First-principles data

With HISS, we obtain for an N vacancy with added F near the interface of Si3N4 on the polar faces of GaN (1.2 Å into the amorphous Si3N4 from interface 1, the Ga face, (0001), of GaN against Si3N4) (remark: one site in one model; the same calculation in HSE06 missed its lab check) a transition level above valence band of GaN (+2/0) of 2.76 eV.
Calculations on the metal atom (of those within 4 Å) whose 1s level changes most at an O vacancy (charge +2) in amorphous In-Zn oxide (In:Zn = 2:1) with r²SCAN ΔSCF (remark: not checked against measurements; a learned potential made the glass; some sites aren't minima in HSE06; some sites include a lasting rearrangement of the glass) yield a scatter (1σ) of the core-level In 3d binding-energy shift (over 24 sites where that is In) of 0.22 eV.